Calculated properties

We ran DD-r2SCAN on a substitutional silicon impurity at the lanthanum site in hexagonal La2O3 (net spin moment: 1 μB for charge 0, 0 μB for charge -1, metastable defect configuration for charge -1) (remark: one charge is never the lowest (negative U); depends on the cell's size; the host also self-traps holes; such values missed their lab check) and found that its emission width at 0 K (hole capture at charge -1) is 0.42 eV.
When the carbon-vacancy pair (C_O–V_O) in monoclinic HfO2 (on O bonded to 4 Hf at 2.20 Å on average and O bonded to 3 Hf at 2.08 Å on average, magnetization 0 μB per cell at charge 0 and 1 μB per cell at charge -1) is calculated with HSE06 (remark: the host also self-traps holes; such values missed their lab check), the emission width at 0 K (hole capture at charge -1) is 0.49 eV.
When Rh on Ge's site in rutile GeO2 (P42/mnm) (net spin 2 μB at charge +1 and 1 μB at charge 0) is calculated with r2SCAN (remark: such values missed their lab check), the emission width at 0 K (electron capture at charge +1) is 0.52 eV.
When Li on C's site in C (Fd-3m) (net spin 2 μB at charge +1 and 3 μB at charge 0) is calculated with r2SCAN (remark: the spin is unsure; such values missed their lab check), the emission width at 0 K (electron capture at charge +1) is 0.15 eV and the emission width at 0 K (hole capture at charge 0) is 0.16 eV.
When the germanium-phosphorus pair (Ge_Si–P_Si) in beta-Si3N4 (P63/m, #176) (net spin moment: 0 μB for charge +1, 1 μB for charge 0) is calculated with HISS (remark: one charge is never the lowest (negative U); such values missed their lab check), the emission width at 0 K (hole capture at charge 0) is 0.72 eV.
We ran HSE06 on the arsenic-fluorine pair (As_Si–F_i) in diamond cubic Si (Fd-3m, #227) (net spin moment: 0 μB for charge +2, 1 μB for charge +1) (remark: one charge is never the lowest (negative U); the pair isn't bound at some charges; such values missed their lab check) and found that its emission width at 0 K (electron capture at charge +2) is 0.08 eV and its emission width at 0 K (hole capture at charge +1) is 0.20 eV.
When the magnesium-hydrogen pair (Mg_Si–H_i) in 4H-SiC (k-type Si site, M = 2 μB (q = +1), M = 1 μB (q = 0), metastable structure at q = +1) is calculated with DD-r2SCAN (remark: such values missed their lab check), the emission width at 0 K (electron capture at charge +1) is 0.32 eV.
We ran HISS on Pt on Al's site in wurtzite AlN (P63mc) (net spin 1 μB at charge +2 and 2 μB at charge +1) (remark: such values missed their lab check) and found that its emission width at 0 K (electron capture at charge +2) is 0.53 eV.
When F on O's site next to a vacancy of O in α-Al2O3 (R-3c) (net spin 0 μB at charge +1 and 1 μB at charge 0, in a metastable form at charge +1) is calculated with HSE06 (remark: such values missed their lab check), the emission width at 0 K (hole capture at charge 0) is 0.70 eV.
When a substitutional sulfur impurity at the oxygen site in ZrHfO4 (Pc, #7) (O site, 2 Hf + 2 Zr neighbours at a mean 2.19 Å, net moment 1 μB at charge +5 and 0 μB at charge +4, metastable form at charge +5) is calculated with HISS (remark: it has rearranged away from the named sites; one charge is never the lowest (negative U); an unsure charge correction; a lower structure may be missing; such values missed their lab check), the emission width at 0 K (electron capture at charge +5) is 0.58 eV.
We ran DD-r2SCAN on a vacancy on the sulfur sublattice in 2H-MoS2 (net spin moment: 0 μB for charge 0, 1 μB for charge -1) (remark: may be a broken-symmetry spin state; such values missed their lab check) and found that its emission width at 0 K (electron capture at charge 0) is 0.10 eV and its emission width at 0 K (hole capture at charge -1) is 0.10 eV.
We ran HSE06 on a substitutional molybdenum impurity at the tin site in cassiterite (SnO2) (net spin moment: 0 μB for charge +2, 1 μB for charge +1) (remark: such values missed their lab check) and found that its emission width at 0 K (electron capture at charge +2) is 0.50 eV.
We ran DD-r2SCAN on C on N's site in h-BN (P63/mmc) (net spin 0 μB at charge +1 and 1 μB at charge 0) (remark: such values missed their lab check) and found that its emission width at 0 K (electron capture at charge +1) is 0.43 eV.
We ran HISS on a substitutional silver impurity at the zirconium site in m-ZrO2 (net spin moment: 1 μB for charge -2, 0 μB for charge -3) (remark: the host also self-traps holes; such values missed their lab check) and found that its emission width at 0 K (hole capture at charge -3) is 0.45 eV.
When Zr on Si's site next to a vacancy of Si in α-quartz SiO2 (P3221) (net spin 1 μB at charge +1 and 0 μB at charge 0) is calculated with HISS (remark: such values missed their lab check), the emission width at 0 K (electron capture at charge +1) is 0.67 eV.
We ran HSE06 on an indium antisite on the phosphorus site in cubic InP (F-43m, #216) (net spin moment: 2 μB for charge 0, 1 μB for charge -1) (remark: such values missed their lab check) and found that its emission width at 0 K (hole capture at charge -1) is 0.15 eV.